Computed values

amorphous SiO2 surface with 4.1 OH groups per nm², band of the Si-H stretch of SiH3 bonded to O (the lower in wavenumber of 2 such; one mode per cell) at the reacting site before the step O-H* + O-SiH3* → (O)2SiH2* + H2 (earlier: SiH3(NiPr2) binds at O-H and loses NiPr2 as HNiPr2), cell covering 1.5 square nanometres by rev-vdW-DF2 (remark: not checked against measurements; one small patch, and a learned potential made the glass) -> integrated IR absorption intensity per cell, polarised along the surface normal 8.3 km/mol
H-terminated Si(100)-(2×1) (one H per dimer atom), band of the symmetric C-H stretch of CH3 bonded to C (one mode per cell) at the reacting site after the step Si-H* + Hf(NEtMe)4 → Si-NEtMe* + HfH(NEtMe)3, cell covering 1.2 square nanometres by GGA-PBEsol (remark: not checked against measurements; the product may have lower forms) -> integrated IR absorption intensity per cell, polarised along the surface normal 5.7 km/mol